Formula & Symmetry & Case & Method & Volume [Å³ per atom] \\
\hline
SrCaO$_2$ & R$\bar{3}$m & -1.5% equibiaxial strain in (11$\bar{2}$0) & AM05 & 15.1 \\